Calculated properties

Within PBEsol, Ba5CaSi12 [Cm] (closely spaced impurity pair) (remark: doubtful: the result may have an error that comes from the set-up or the analysis) is found to have an energy change ΔE on forming the pair from isolated defects of -0.132 eV. A neutral carbon vacancy (next to 3 Mo and 3 Nb) in TaNbMo2C2 [P3m1] (calculated in a cell of 24 atoms) was studied in BLYP, where its density of states within about 0.4 eV of the Fermi energy equals 0.564 states/eV per atom. Within sX-LDA, the (1 1 0) surface of Cu2SiO3 [Cmc2_1] (4.7 Å thick film) (remark: doubtful: it includes the strain energy of another functional's geometry) is found to have a γ_surf of 0.65 J/m². The (1 1 0) surface of Co2Pt3Cu [P4/mmm] (7.6 Å thick film) was studied in PBEsol, where its density of states within about 0.2 eV of the Fermi energy equals 1.079 states/eV per atom, its spin polarization around the Fermi energy equals -56.00 % and its maximum local spin moment equals 2.048 Bohr magnetons. Within PBEsol, a neutral nitrogen vacancy (site 2 of 2) in Zr8In2C3N3 [P-3m1] (48-atom supercell, referenced to the pure elements) is found to have a formation energy of 4.29 eV. The (0 0 1) surface of CoPt2 [I4_1/amd] (17.2 Å thick film) was studied in HSE06 (remark: doubtful: it includes the strain energy of another functional's geometry), where its γ_surf equals 2.12 J/m². A neutral silicon vacancy in HfSn2SiO8 [I-4m2] (calculated in a cell of 48 atoms) was studied in PBEsol, where its total spin magnetic moment of the cell equals 4 Bohr magnetons and its maximum local spin moment equals 0.644 Bohr magnetons. A neutral Hg-on-In antisite (next to 2 Hg and 4 Te) in In4HgTe3 [P2/c] (32-atom cell, from the pure elements) was studied in HSE06 (remark: doubtful: it includes the strain energy of another functional's geometry), where its formation energy equals 0.25 eV.